Computed values

Si hopping along Si⁰-Si³⁺-O at a Si(111)/SiO2 interface, model A (entry 1: Si-Si 2.34 Å, Si-O-Si 117°) was studied in PET-MAD (a learned potential), where its formation energy with respect to the atom in crystalline silicon equals 1.57 eV and its net energy change on hopping equals 2.02 eV.
the boron dopant replacing silicon at site 1 of atomic plane 3 (coordinated by 4 Si) at the interface between silicon and amorphous Ti0.50Si0.50, sample 21 was studied in a tunnelling model on r²SCAN (VASP, relaxed), where its log10 of the specific contact resistivity in Ω·cm² equals -9.40.